Simulation summary

When a zinc-blende HgSe(110) slab (F-43m) (film 6.5 angstroms in thickness) is calculated with rSCAN, the ionization potential is 5.58 eV. Experiment gives HgSe (F-43m) an ionisation energy of 5.8 eV (photoelectric threshold).
We ran DFT-PBE on a sheet of SnPb3Te2Se2 and found that its highest zone-centre vibration of the computed cell is 170.4 cm⁻¹.
When a (001) surface slab of InI (thickness: approx. 12 Å) is calculated with DFT-PBEsol, the lattice constant a is 4.740 Å, the lattice constant b is 12.43 Å, the mean distance to the nearest neighbour is 3.189 Å and the height between the outermost atoms is 9.339 Å.
We ran MACE-MPA-0 (machine-learned potential) on LiCoAs (P4/nmm) and found that its energy of formation is -0.50 eV per atom.